DFT results

Task: estimate the PBEsol+SOC result for FrCsAgTlCl6 (F-43m).
Answer: isotropic aggregate V_P 3.074 km s⁻¹, polycrystalline shear wave velocity 1.499 km s⁻¹ and Debye temperature (elastic) 163.5 K

Q: What does DFT (PBEsol) give for powellite (calcium molybdate) (+1% biaxial strain parallel to (110))?
A: The lowest q = 0 optical phonon frequency ν_opt (minus sign if imaginary) is 102.8 cm^-1.

Q: What does PET-MAD-S 1.6 (machine-learned potential) give for C4Nb5Mo3 (Cm)?
A: The Voigt–Reuss–Hill shear modulus is 95.25 GPa, the Hill-averaged Young's modulus is 250.6 GPa, the largest normal-mode wavenumber at the simulation cell's Brillouin-zone center is 640.5 cm^-1, the formation energy referenced to the P-3m1 phases of CMo2 and CNb2 is -14.26 meV/atom, the Poisson's ratio (Hill) is 0.315 and the isotropic aggregate V_P is 6.556 km s⁻¹.

Task: estimate the PET-OMat-S (machine-learned potential) result for ordered PbSe0.2Te0.8 (#12) (+1% biaxial strain parallel to (010)).
Answer: strain energy 1.464 meV/atom and avg. in-plane stress (+ = tension) 0.648 GPa

Task: estimate the r²SCAN+D3(BJ) result for NaTaOCl4 (C2) (-1.6% biaxial strain in the (100) plane).
Answer: average volume per atom 21.9 Å3/atom

Task: estimate the vdW-DF3-opt2 result for PdAg3 (#139).
Answer: E_f -0.06 eV atom⁻¹

Q: What does DFT (PBEsol) give for Y2VAsO8 (#119)?
A: The static ε_r is 10.6.

Task: estimate the PET-OMat-S (machine-learned potential) result for InGaNBi (Pm).
Answer: E_f 0.07 eV atom⁻¹

Q: What does DFT (PBEsol) give for D022 zirconium trialuminide (remark: without LO-TO splitting)?
A: The top zone-centre optical mode is 340 cm^-1.

Q: What does rVV10 give for Ge4F4I3Br (#8)?
A: The E_f is -1.46 eV atom⁻¹.

Task: estimate the hybrid DFT (HSE06) result for NiTeO (P4/nmm) (remark: doubtful: it relaxed to a cell whose proportions differ from the given one's by over 8%).
Answer: average volume per atom 21.2 Å3/atom

Task: estimate the DFT (r2SCAN) result for CsCaCO3F (#187).
Answer: lowest q = 0 optical phonon frequency ν_opt (minus sign if imaginary) -99.16 cm^-1, ε_∞ (isotropic average) 2.528, polarization-averaged long-wavelength refractive index 1.590 and signed birefringence (n_ε − n_ω) -0.107